DFT results

[PBEsol on rescaled r²SCAN geometries] Mo [Im-3m], H-H pair (interstitial H), 108-site supercell, 3.69 Å apart, sharing no host neighbours, each H beside 4 Mo (remark: not checked against measurements): binding energy (positive if they attract) = -0.002 eV